{"compound": "Pd diffusion within the Σ5 symmetric tilt grain boundary with (210) boundary plane and [001] tilt axis in fcc Rh", "method": "RPBE", "remark": "the same calculation in r2SCAN missed its lab check", "activation energy Q for diffusion parallel to [001], incl. any defect formation [eV]": 2.20, "activation energy Q for diffusion parallel to [1-20], incl. any defect formation [eV]": 2.39, "minimum activation energy over directions, referenced to bulk diffusion [eV]": -1.11, "minimum Q_gb plus segregation energy, relative to lattice diffusion [eV]": -1.51}
{"compound": "Si diffusion along the Σ19 (116)[1-10] symmetric tilt grain boundary in bcc Mo", "method": "RPBE", "remark": "the same calculation in r2SCAN missed its lab check", "activation energy Q for diffusion parallel to [1-10], incl. any defect formation [eV]": 1.39}